Calculated properties

ZnInGaGeN4 in Pm | hybrid DFT (HSE06) | calculated Eg (direct) 1.229 eV
FeNi3S4 in P-43m | MACE-MPA-0 (machine-learned potential) | G_Hill 22.87 GPa | isotropic Young's modulus in the Voigt–Reuss–Hill (VRH) scheme 60.68 GPa | elastic stiffness constant C11 109.3 GPa | elastic stiffness constant C12 32.96 GPa | elastic stiffness constant C44 16.01 GPa | Poisson's ratio (Voigt–Reuss–Hill average) 0.327